| Compound | Case | Method | Remark | Minimum H-bond length, adsorbate S-H···O (H···acceptor distance) [Å] |
|---|---|---|---|---|
| EtSH adsorbed on Si(111), with one OH on each top Si atom | coverage 0.87 per nm², intact | r2SCAN+rVV10 | an idealized termination | 2.06 |